First-principles data

According to ωB97M-V//r2SCAN+rVV10, the etch step (*O)SiF3 + HF(g) → *OH + SiF4(g) (HF breaking the last Si-O back bond; once the site has reacted with 2 HF) on α-cristobalite SiO2(101) with 4.9 single Si-OH groups per nm² (1.63 nm² surface cell) (remark: r2SCAN+rVV10 missed its lab check on barriers) has an activation barrier relative to the adsorbed state of 1.33 eV, a TS energy relative to separated reactants of 0.71 eV and a backward barrier from the adsorbed product state of 1.08 eV.
According to rev-vdW-DF2//r2SCAN+rVV10, the reaction Mo(CO)5* + H2 → Mo(CO)4(H2)* + CO on Si(100)-(2×1), with one H on each dimer atom, carrying the product of Mo(CO)6 → Mo(CO)5* + CO (1.18 nm² supercell) (remark: not checked against measurements; a lower path may exist; the ligand could probably leave far faster unaided) has an activation energy from the adsorbed state of 1.56 eV and a TS energy relative to separated reactants of 1.49 eV.